Calculated properties

formula, system, functional, result
second intermediate in the aqueous cleavage of the Si-Si bond of SiH2(NH2)-SiH3 (a cluster model of silicon-rich nitride) by water, "3 further explicit waters, in pure water, associative path; at this point: with the bond broken and a new group on the center", ωB97M-V/SMD//B3LYP-D4, q_IAO(central Si) 1.33 e; q_IAO(leaving Si) -0.22 e; Si-O Wiberg bond order (new bond) 0.86
the second intermediate in the aqueous cleavage of the Si-P bond of Si(OH)3-PH2 (a cluster model of phosphorus-doped silicon) by OH⁻, "3 further explicit waters, etchant at 1 mol/L, associative path; at this point: with the bond broken and a new group on the center", ωB97M-V/SMD//B3LYP-D4, q_IAO(central Si) 1.93 e; q_IAO(leaving P) -0.63 e